Computed values

At the r²SCAN level, Co2RuAl3 (P4/mmm, No. 123) shows a compression modulus of 184 GPa.